## Ag2PtF6 (R-3), holes
r²SCAN + spin-orbit coupling results
remark: The holes are so heavy that they may hop rather than move in bands, which the calculation assumes
thermopower at 300 K for a doping level of 1e+18 cm⁻³: 843 uV/K
thermopower at 300 K for a doping level of 1e+19 cm⁻³: 645 uV/K
thermopower at 300 K for a doping level of 1e+20 cm⁻³: 447 uV/K
thermopower at 300 K for a doping level of 1e+21 cm⁻³: 248 uV/K

## SrSc$_{2}$O$_{4}$ (Fd$\bar{3}$m), hole carriers
HSE06 + spin-orbit coupling results
thermopower at 300 K for a doping level of 1e+18 cm⁻³: 719 uV/K
thermopower at 300 K for a doping level of 1e+19 cm⁻³: 521 uV/K
thermopower at 300 K for a doping level of 1e+20 cm⁻³: 325 uV/K
thermopower at 300 K for a doping level of 1e+21 cm⁻³: 148 uV/K

## Hf$_{2}$Pt$_{2}$InSb (I$\bar{4}$2d), electrons as charge carriers
r²SCAN + spin-orbit coupling results
remark: The undoped crystal's own electrons and holes change the coefficient by 10 μV/K or more up to 10¹⁸ per cm³ at 900 K, and the second set's often at heavier doping and lower temperature too. Those values hang on the gap, and on giving electrons and holes the same relaxation time. HSE06 gives these bands a gap of 1.10 eV
thermopower at 300 K for a doping level of 1e+18 cm⁻³: -587 uV/K
thermopower at 300 K for a doping level of 1e+19 cm⁻³: -390 uV/K
thermopower at 300 K for a doping level of 1e+20 cm⁻³: -200 uV/K
thermopower at 300 K for a doping level of 1e+21 cm⁻³: -52 uV/K

## PtS (P4$_{2}$/m), electrons as charge carriers
HSE06 + spin-orbit coupling results
thermopower at 300 K for a doping level of 1e+18 cm⁻³: -472 uV/K
thermopower at 300 K for a doping level of 1e+19 cm⁻³: -275 uV/K
thermopower at 300 K for a doping level of 1e+20 cm⁻³: -100 uV/K
thermopower at 300 K for a doping level of 1e+21 cm⁻³: -44 uV/K

## Hg2Ge2AsP3 (C2), holes
HSE06 + spin-orbit coupling results
thermopower at 300 K for a doping level of 1e+18 cm⁻³: 330 uV/K
thermopower at 300 K for a doping level of 1e+19 cm⁻³: 176 uV/K
thermopower at 300 K for a doping level of 1e+20 cm⁻³: 91 uV/K
thermopower at 300 K for a doping level of 1e+21 cm⁻³: 38 uV/K

## CaCd2As2 (P-3m1), holes
r²SCAN + spin-orbit coupling results
remark: The undoped crystal's own electrons and holes change the coefficient by 10 μV/K or more up to 10¹⁸ per cm³ at 900 K, and the second set's often at heavier doping and lower temperature too. Those values hang on the gap, and on giving electrons and holes the same relaxation time. r2SCAN usually makes a gap too narrow. HSE06 gives these bands a gap of 0.87 eV
thermopower at 300 K for a doping level of 1e+18 cm⁻³: 384 uV/K
thermopower at 300 K for a doping level of 1e+19 cm⁻³: 222 uV/K
thermopower at 300 K for a doping level of 1e+20 cm⁻³: 108 uV/K
thermopower at 300 K for a doping level of 1e+21 cm⁻³: 36 uV/K

## BaPdF$_{4}$ (I4/mcm), electrons as charge carriers
r²SCAN + spin-orbit coupling results
thermopower at 300 K for a doping level of 1e+18 cm⁻³: -645 uV/K
thermopower at 300 K for a doping level of 1e+19 cm⁻³: -447 uV/K
thermopower at 300 K for a doping level of 1e+20 cm⁻³: -254 uV/K
thermopower at 300 K for a doping level of 1e+21 cm⁻³: -98 uV/K

## ZrTi$_{2}$Ni$_{9}$ (R$\bar{3}$m), hole carriers
HSE06 + spin-orbit coupling results
thermopower at 300 K for a doping level of 1e+18 cm⁻³: -5 uV/K
thermopower at 300 K for a doping level of 1e+19 cm⁻³: -5 uV/K
thermopower at 300 K for a doping level of 1e+20 cm⁻³: -5 uV/K
thermopower at 300 K for a doping level of 1e+21 cm⁻³: 5 uV/K

## elpasolite Rb$_{2}$KHoF$_{6}$ (Fm$\bar{3}$m), electrons as charge carriers
r²SCAN + spin-orbit coupling results
thermopower at 300 K for a doping level of 1e+18 cm⁻³: -412 uV/K
thermopower at 300 K for a doping level of 1e+19 cm⁻³: -221 uV/K
thermopower at 300 K for a doping level of 1e+20 cm⁻³: -72 uV/K

## InSiTe$_{3}$ (C2/m), hole carriers
r²SCAN + spin-orbit coupling results
remark: The undoped crystal's own electrons and holes change the coefficient by 10 μV/K or more up to 10¹⁸ per cm³ at 600 K and up to 10¹⁹ at 900 K, and the second set's often at heavier doping and lower temperature too. Those values, of which some even have their sign reversed, hang on the gap, and on giving electrons and holes the same relaxation time. r2SCAN usually makes a gap too narrow. HSE06 gives these bands a gap of 0.91 eV
thermopower at 300 K for a doping level of 1e+18 cm⁻³: 442 uV/K
thermopower at 300 K for a doping level of 1e+19 cm⁻³: 257 uV/K
thermopower at 300 K for a doping level of 1e+20 cm⁻³: 137 uV/K
thermopower at 300 K for a doping level of 1e+21 cm⁻³: 49 uV/K

## ZrPdSn (F$\bar{4}$3m), hole carriers
r²SCAN + spin-orbit coupling results
remark: The undoped crystal's own electrons and holes change the coefficient by 10 μV/K or more up to 10¹⁹ per cm³ at 600 K and up to 10²⁰ at 900 K, and the second set's often at heavier doping and lower temperature too. Those values, of which some even have their sign reversed, hang on the gap, and on giving electrons and holes the same relaxation time. HSE06 gives these bands a gap of 0.63 eV
thermopower at 300 K for a doping level of 1e+18 cm⁻³: 570 uV/K
thermopower at 300 K for a doping level of 1e+19 cm⁻³: 373 uV/K
thermopower at 300 K for a doping level of 1e+20 cm⁻³: 188 uV/K
thermopower at 300 K for a doping level of 1e+21 cm⁻³: 62 uV/K

## LaVO$_{4}$ (P4/nbm), hole carriers
HSE06 + spin-orbit coupling results
thermopower at 300 K for a doping level of 1e+18 cm⁻³: 765 uV/K
thermopower at 300 K for a doping level of 1e+19 cm⁻³: 566 uV/K
thermopower at 300 K for a doping level of 1e+20 cm⁻³: 370 uV/K
thermopower at 300 K for a doping level of 1e+21 cm⁻³: 181 uV/K

## Hg$_{3}$BeTe$_{4}$ (I$\bar{4}$2m), hole carriers
HSE06 + spin-orbit coupling results
thermopower at 300 K for a doping level of 1e+18 cm⁻³: 387 uV/K
thermopower at 300 K for a doping level of 1e+19 cm⁻³: 221 uV/K
thermopower at 300 K for a doping level of 1e+20 cm⁻³: 93 uV/K
thermopower at 300 K for a doping level of 1e+21 cm⁻³: 25 uV/K

## brownmillerite-type Sr$_{2}$In$_{2}$O$_{5}$, hole carriers
r²SCAN + spin-orbit coupling results
thermopower at 300 K for a doping level of 1e+18 cm⁻³: 537 uV/K
thermopower at 300 K for a doping level of 1e+19 cm⁻³: 338 uV/K
thermopower at 300 K for a doping level of 1e+20 cm⁻³: 143 uV/K
thermopower at 300 K for a doping level of 1e+21 cm⁻³: 19 uV/K

## NbSbO4 (Pna21), holes
HSE06 + spin-orbit coupling results
thermopower at 300 K for a doping level of 1e+18 cm⁻³: 671 uV/K
thermopower at 300 K for a doping level of 1e+19 cm⁻³: 473 uV/K
thermopower at 300 K for a doping level of 1e+20 cm⁻³: 275 uV/K
thermopower at 300 K for a doping level of 1e+21 cm⁻³: 86 uV/K

## Ru2Si3 (Pbcn), electrons
r²SCAN + spin-orbit coupling results
remark: The undoped crystal's own electrons and holes change the coefficient by 10 μV/K or more up to 10¹⁸ per cm³ at 600 K and up to 10¹⁹ at 900 K, and the second set's often at heavier doping and lower temperature too. Those values, of which some even have their sign reversed, hang on the gap, and on giving electrons and holes the same relaxation time. HSE06 gives these bands a gap of 1.08 eV
thermopower at 300 K for a doping level of 1e+18 cm⁻³: -564 uV/K
thermopower at 300 K for a doping level of 1e+19 cm⁻³: -367 uV/K
thermopower at 300 K for a doping level of 1e+20 cm⁻³: -181 uV/K
thermopower at 300 K for a doping level of 1e+21 cm⁻³: -43 uV/K

## β-BaHf(PO$_{4}$)$_{2}$, hole carriers
HSE06 + spin-orbit coupling results
remark: The holes are so heavy that they may hop rather than move in bands, which the calculation assumes
thermopower at 300 K for a doping level of 1e+18 cm⁻³: 805 uV/K
thermopower at 300 K for a doping level of 1e+19 cm⁻³: 606 uV/K
thermopower at 300 K for a doping level of 1e+20 cm⁻³: 408 uV/K
thermopower at 300 K for a doping level of 1e+21 cm⁻³: 211 uV/K

## Ge$_{2}$S$_{3}$ (Pnma), electrons as charge carriers
r²SCAN + spin-orbit coupling results
remark: The undoped crystal's own electrons and holes change the coefficient by 10 μV/K or more up to 10¹⁸ per cm³ at 600 K and up to 10¹⁹ at 900 K, and the second set's often at heavier doping and lower temperature too. Those values hang on the gap, and on giving electrons and holes the same relaxation time. r2SCAN usually makes a gap too narrow. HSE06 gives these bands a gap of 0.99 eV
thermopower at 300 K for a doping level of 1e+18 cm⁻³: -606 uV/K
thermopower at 300 K for a doping level of 1e+19 cm⁻³: -408 uV/K
thermopower at 300 K for a doping level of 1e+20 cm⁻³: -213 uV/K
thermopower at 300 K for a doping level of 1e+21 cm⁻³: -55 uV/K

## K$_{2}$PdS$_{2}$ (Immm), electrons as charge carriers
HSE06 + spin-orbit coupling results
thermopower at 300 K for a doping level of 1e+18 cm⁻³: -630 uV/K
thermopower at 300 K for a doping level of 1e+19 cm⁻³: -432 uV/K
thermopower at 300 K for a doping level of 1e+20 cm⁻³: -235 uV/K
thermopower at 300 K for a doping level of 1e+21 cm⁻³: -61 uV/K

## GaAlO$_{3}$ (Pna2$_{1}$), electrons as charge carriers
r²SCAN + spin-orbit coupling results
thermopower at 300 K for a doping level of 1e+18 cm⁻³: -359 uV/K
thermopower at 300 K for a doping level of 1e+19 cm⁻³: -173 uV/K
thermopower at 300 K for a doping level of 1e+20 cm⁻³: -50 uV/K

## SrGaAlS$_{4}$ (P4/nbm), hole carriers
HSE06 + spin-orbit coupling results
thermopower at 300 K for a doping level of 1e+18 cm⁻³: 648 uV/K
thermopower at 300 K for a doping level of 1e+19 cm⁻³: 450 uV/K
thermopower at 300 K for a doping level of 1e+20 cm⁻³: 254 uV/K
thermopower at 300 K for a doping level of 1e+21 cm⁻³: 73 uV/K

## Ca3PbH2 (Cmcm), electrons
HSE06 + spin-orbit coupling results
thermopower at 300 K for a doping level of 1e+18 cm⁻³: -360 uV/K
thermopower at 300 K for a doping level of 1e+19 cm⁻³: -175 uV/K
thermopower at 300 K for a doping level of 1e+20 cm⁻³: -51 uV/K

## SbSiSe3 (R-3), holes
r²SCAN + spin-orbit coupling results
remark: The undoped crystal's own electrons and holes change the coefficient by 10 μV/K or more up to 10¹⁹ per cm³ at 900 K, and the second set's often at heavier doping and lower temperature too. Those values hang on the gap, and on giving electrons and holes the same relaxation time. r2SCAN usually makes a gap too narrow. HSE06 gives these bands a gap of 0.89 eV
thermopower at 300 K for a doping level of 1e+18 cm⁻³: 469 uV/K
thermopower at 300 K for a doping level of 1e+19 cm⁻³: 274 uV/K
thermopower at 300 K for a doping level of 1e+20 cm⁻³: 108 uV/K
thermopower at 300 K for a doping level of 1e+21 cm⁻³: 33 uV/K

## Ba$_{2}$Pt$_{3}$O$_{8}$ (C2/m), hole carriers
r²SCAN + spin-orbit coupling results
remark: The undoped crystal's own electrons and holes change the coefficient by 10 μV/K or more up to 10¹⁸ per cm³ at 900 K, and the second set's often at heavier doping and lower temperature too. Those values hang on the gap, and on giving electrons and holes the same relaxation time. r2SCAN usually makes a gap too narrow. HSE06 gives these bands a gap of 2.56 eV
thermopower at 300 K for a doping level of 1e+18 cm⁻³: 628 uV/K
thermopower at 300 K for a doping level of 1e+19 cm⁻³: 430 uV/K
thermopower at 300 K for a doping level of 1e+20 cm⁻³: 235 uV/K
thermopower at 300 K for a doping level of 1e+21 cm⁻³: 73 uV/K

## BaZn(SeO$_{4}$)$_{2}$ (R$\bar{3}$), electrons as charge carriers
HSE06 + spin-orbit coupling results
thermopower at 300 K for a doping level of 1e+18 cm⁻³: -398 uV/K
thermopower at 300 K for a doping level of 1e+19 cm⁻³: -208 uV/K
thermopower at 300 K for a doping level of 1e+20 cm⁻³: -67 uV/K

## ZnSnF$_{4}$ (P$\bar{1}$), electrons as charge carriers
HSE06 + spin-orbit coupling results
thermopower at 300 K for a doping level of 1e+18 cm⁻³: -457 uV/K
thermopower at 300 K for a doping level of 1e+19 cm⁻³: -262 uV/K
thermopower at 300 K for a doping level of 1e+20 cm⁻³: -95 uV/K
thermopower at 300 K for a doping level of 1e+21 cm⁻³: -48 uV/K

## Ba$_{2}$PtHfO$_{6}$ (Fm$\bar{3}$m), electrons as charge carriers
HSE06 + spin-orbit coupling results
thermopower at 300 K for a doping level of 1e+18 cm⁻³: -641 uV/K
thermopower at 300 K for a doping level of 1e+19 cm⁻³: -443 uV/K
thermopower at 300 K for a doping level of 1e+20 cm⁻³: -247 uV/K
thermopower at 300 K for a doping level of 1e+21 cm⁻³: -81 uV/K

## AgMgAlF6 (P-31c), holes
r²SCAN + spin-orbit coupling results
remark: The holes are so heavy that they may hop rather than move in bands, which the calculation assumes
thermopower at 300 K for a doping level of 1e+18 cm⁻³: 820 uV/K
thermopower at 300 K for a doping level of 1e+19 cm⁻³: 622 uV/K
thermopower at 300 K for a doping level of 1e+20 cm⁻³: 423 uV/K
thermopower at 300 K for a doping level of 1e+21 cm⁻³: 223 uV/K

## WMoSe$_{3}$S (P$\bar{6}$m2), hole carriers
HSE06 + spin-orbit coupling results
thermopower at 300 K for a doping level of 1e+18 cm⁻³: 401 uV/K
thermopower at 300 K for a doping level of 1e+19 cm⁻³: 204 uV/K
thermopower at 300 K for a doping level of 1e+20 cm⁻³: 67 uV/K
thermopower at 300 K for a doping level of 1e+21 cm⁻³: 35 uV/K

## Cu2MgGeTe4 (I-42m), holes
r²SCAN + spin-orbit coupling results
remark: The undoped crystal's own electrons and holes change the coefficient by 10 μV/K or more up to 10¹⁸ per cm³ at 300 K, up to 10¹⁹ at 600 K and up to 10²⁰ at 900 K, and the second set's often at heavier doping and lower temperature too. Those values hang on the gap, and on giving electrons and holes the same relaxation time. r2SCAN usually makes a gap too narrow. HSE06 gives these bands a gap of 0.71 eV
thermopower at 300 K for a doping level of 1e+18 cm⁻³: 411 uV/K
thermopower at 300 K for a doping level of 1e+19 cm⁻³: 248 uV/K
thermopower at 300 K for a doping level of 1e+20 cm⁻³: 93 uV/K
thermopower at 300 K for a doping level of 1e+21 cm⁻³: 34 uV/K

## ScGaO$_{3}$ (C2/c), electrons as charge carriers
HSE06 + spin-orbit coupling results
thermopower at 300 K for a doping level of 1e+18 cm⁻³: -401 uV/K
thermopower at 300 K for a doping level of 1e+19 cm⁻³: -211 uV/K
thermopower at 300 K for a doping level of 1e+20 cm⁻³: -69 uV/K

## CdSnSbP (Cc), hole carriers
HSE06 + spin-orbit coupling results
thermopower at 300 K for a doping level of 1e+18 cm⁻³: 341 uV/K
thermopower at 300 K for a doping level of 1e+19 cm⁻³: 181 uV/K
thermopower at 300 K for a doping level of 1e+20 cm⁻³: 91 uV/K
thermopower at 300 K for a doping level of 1e+21 cm⁻³: 35 uV/K